Calculated properties

Formula & Space group & System & Theory & Remark & Result \\
\hline
CaTi2WO8 & C2/m & (110) surface, 14.1 Å film & DFT (LDA) & - & ionization potential 8.03 eV \\
WCl$_3$Br & No. 12 & Se replacing Br, 1 out of 6 & HSE06+D3(BJ) & doubtful & calculated largest gap near E$_F$ 0.793 eV; cell spin magnetic moment 1 μB \\
ordered W$_{0.5}$Mo$_{0.5}$S$_{1.5}$Se$_{0.5}$ & No. 12 & isolated sheet, 1 layer thick & r²SCAN+D3(BJ) & doubtful & ionization potential 5.67 eV \\
Au2Ag8In & C2/m & - & DFT-PBEsol & - & lowest zone-centre optic mode frequency (negative when imaginary) 66.11 cm⁻¹ \\
Sr$_2$Pd$_4$Zn$_3$Al & No. 115 & In replacing Al, 1 out of 4 & DFT-HSE06 & - & average DOS within approximately ±0.4 eV of the Fermi level 0.344 states/eV per atom \\
Rh$_2$NiZn$_3$ & No. 164 & Ga replacing Zn (next to 1 Ni, 7 Rh and 6 Zn), 1 out of 18 & r²SCAN+rVV10 & - & average DOS within approximately ±0.4 eV of the Fermi level 0.381 states/eV per atom \\
HfCu$_2$Al (10$\bar{1}$0) surface & No. 194 & d$_{slab}$ = 3.6 Å & DFT-r2SCAN & - & work function 3.69 eV \\
FeCu$_2$Al$_2$In$_2$ & No. 22 & - & TM & - & average DOS within approximately ±0.4 eV of the Fermi level 0.405 states/eV per atom; spin polarisation near the Fermi level -39.89 %; largest single-site spin moment (m$_{max}$) 1.649 μB \\
RuAl$_2$ & No. 70 & Ca replacing Ru, 1 out of 8 & N12-SX & - & calculated E$_{LUMO}$ − E$_{HOMO}$ 0.000 eV; largest single-site spin moment (m$_{max}$) 0.000 μB \\
Ta3W2Mo2 & P-1 & - & DFT-r2SCAN & - & calculated bandgap energy 0.00 eV \\
In$_3$NAsSb & No. 44 & - & DFT-PBEsol & doubtful: it relaxed to a cell whose proportions differ from the given one's by over 8% & average DOS within approximately ±0.4 eV of the Fermi level 0.248 states/eV per atom \\
TiGe$_2$ & - & thin film exposing the (0001) face, ~11 Å thick, outermost Ti replaced by V & DFT-HSE06 & - & net spin moment 0.24 μB/atom \\